Calculated properties

Task: estimate the DFT (r2SCAN) result for InPtScLi in F-43m.
Answer: Sc 3d partial density of states at the Fermi level per eV per Sc atom 1.29, Pt 5d partial density of states at the Fermi level per eV per Pt atom 0.26, In 5s partial density of states at the Fermi level per eV per In atom 0.021 and In 5p partial density of states at the Fermi level per eV per In atom 0.81

Q: What does r2SCAN+rVV10 give for C26H32CaN2O14P2 in P-1?
A: The enthalpy of formation is -0.61 eV per atom.

Q: What does DFT (r2SCAN) give for Sc4MgRhGa2 in R-3m?
A: The interband contribution to ε_2 at 3 eV is 12 and the interband contribution to ε_2 at 5 eV is 9.4.

Q: What does r2SCAN+rVV10 give for IrY6As2 in P-62m?
A: The number of electrons in occupied 4d states per Y atom is 2.1, the mean energy of the filled yttrium 4d states measured from the Fermi level is -2.09 eV, the number of electrons in occupied 5d states per Ir atom is 8.0, the mean energy of the filled iridium 5d states measured from the Fermi level is -2.86 eV, the number of electrons in occupied 4s states per As atom is 1.5 and the mean energy of the filled arsenic 4s states measured from the Fermi level is -11.30 eV.